DFT results

Task: estimate the r2SCAN on r2SCAN+rVV10 geometries result for a surface O atom (bonded to Hf, and to Hf of the adsorbate; accepting an H bond from O; 0.1 Å above the adsorbate-free surface's top heavy atom) beside the adsorbed product of the step O-Hf(MeCp)2(OMe)* + H2O → O-Hf(MeCp)2(OH)* + MeOH (earlier: Hf(MeCp)2Me(OMe) binds at O-H and loses Me as CH4) on hydroxylated monoclinic HfO2(-111), with 2.3 terminal OH and 2.3 bridging OH per nm² (coverage 0.76 per nm²) (remark: the product may have lower forms).
Answer: Bader charge of O (ground state) -1.25 e and Bader charge of O (with the core hole, counting its charge) -0.76 e